DFT results

According to DFT (PBEsol), a neutral As vacancy (VAs) in Zr6CoAs2 (P31m) (27-atom host supercell, chemical potentials taken from the elemental phases) has a defect formation enthalpy ΔHf of 4.7 eV.

According to r²SCAN+SOC, a neutral Pt vacancy (VPt) (site 1 of 3) in Ca2Pt4ZnSi3 (P-4m2) (40-atom host supercell, chemical potentials taken from the elemental phases) (remark: doubtful: it includes the strain energy of another functional's geometry) has a defect formation enthalpy ΔHf of 1.6 eV.

At the hybrid DFT (HSE06) level, a neutral Ga vacancy (VGa) (site 1 of 4) in Ga2AlPAs2 (P3m1) (48-atom host supercell, chemical potentials taken from the elemental phases) (remark: doubtful: it includes the strain energy of another functional's geometry) shows a defect formation enthalpy ΔHf of 4.3 eV.

According to SevenNet-0 (machine-learned potential), a neutral Al vacancy (VAl) (site 7 of 7) in Al7As2Sb5 (Cm) (42-atom host supercell, chemical potentials taken from the elemental phases) has a defect formation enthalpy ΔHf of 1.2 eV.

According to DFT (r2SCAN), a neutral C vacancy (site 3 of 6) in Hf2WSi3C6 (P3m1) (36-atom cell, from the pure elements) has a defect formation enthalpy ΔHf of 2.0 eV.

At the DFT (PBEsol) level, a neutral K-on-Au antisite (KAu) in K3Au3As2 (R-3m) (32-atom host supercell, chemical potentials taken from the elemental phases) shows a defect formation enthalpy ΔHf of 1.0 eV.

At the MACE-MPA-0 (machine-learned potential) level, a neutral Zn vacancy in Rh2ZnB (P21/m) (32-atom cell, from the pure elements) shows a defect formation enthalpy ΔHf of 2.0 eV.

According to DFT (PBEsol), a neutral Mg vacancy (VMg) (site 2 of 2) in Mg2Sc3GaO8 (Cm) (28-atom host supercell, chemical potentials taken from the elemental phases) has a defect formation enthalpy ΔHf of 9.0 eV.

At the hybrid DFT (HSE06) level, a neutral Rh vacancy (6-fold site) in Ba3Rh7B2 (C2/m) (36-atom cell, from the pure elements) (remark: doubtful: it includes the strain energy of another functional's geometry) shows a defect formation enthalpy ΔHf of 1.5 eV.

According to hybrid DFT (HSE06), a neutral vanadium-on-Ta antisite in Ta2VW3 (P4/mmm) (24-atom host supercell, chemical potentials taken from the elemental phases) (remark: doubtful: it includes the strain energy of another functional's geometry) has a defect formation enthalpy ΔHf of 0.3 eV.

According to DFT (r2SCAN), a neutral O vacancy (VO) (site 6 of 9) in La2Y3LuO9 (P3m1) (45-atom host supercell, chemical potentials taken from the elemental phases) has a defect formation enthalpy ΔHf of 6.8 eV.

At the DFT (PBEsol) level, a neutral W-on-Ta antisite (WTa) in TaW4Mo (P-3m1) (36-atom host supercell, chemical potentials taken from the elemental phases) shows a defect formation enthalpy ΔHf of 0.4 eV.

According to hybrid DFT (HSE06), a neutral Sn-on-Zn antisite (SnZn) (site 2 of 2) in Ag6Zn6Sn (C2/m) (26-atom host supercell, chemical potentials taken from the elemental phases) (remark: doubtful: it includes the strain energy of another functional's geometry) has a defect formation enthalpy ΔHf of 1.0 eV.

According to PET-MAD-S 1.6 (machine-learned potential), a neutral F vacancy (VF) in silver(I) fluoride (P63/mmc) (36-site supercell, μ_F at the F-rich limit) has a defect formation enthalpy ΔHf of 2.9 eV.

At the DFT (LDA) level, a neutral O vacancy (VO) (next to 1 Cd, 2 Mg and 3 Zn) in MgCdZn2O4 (P2/m) (32-atom host supercell, chemical potentials taken from the elemental phases) (remark: doubtful: it includes the strain energy of another functional's geometry) shows a defect formation enthalpy ΔHf of 4.3 eV.

At the DFT (r2SCAN) level, a neutral Hf vacancy (VHf) in HfNbN2 (Pbcm) (32-atom host supercell, chemical potentials taken from the elemental phases) (remark: doubtful) shows a defect formation enthalpy ΔHf of 3.6 eV.